A C atom (in CH3; bonded to 3 H, and to Si of the surface) of reacted InMe3 (split into CH3In (on C and Si), CH3 (on Si) and CH3 (on C)) on unterminated 4H-SiC(11$\bar{2}$0) surface (surface concentration Γ = 0.93 nm⁻²) was studied in r2SCAN+rVV10 (remark: other products may be lower), where its length of the C–H bond equals 1.09 angstrom, its C–Si bond length to the surface equals 1.89 angstrom and its vertical distance above the highest heavy atom of the adsorbate-free surface equals 1.7 angstrom.